Computed values

## reaction WI3⁺(g) → WI2(g) + I⁺(g)
ωB97M-V//ωB97X-D3(BJ) results
remark: not checked against measurements; includes a large, rough spin-orbit shift; a ground state's spin is unsure
E_diss at 0 K: 5.43 eV